Fe3Al (Pm-3m) (at 12 GPa) was studied in revTPSS (remark: doubtful: it includes the strain energy of another functional's geometry), where its H − H(Fm3̄m) equals 12.89 meV/atom.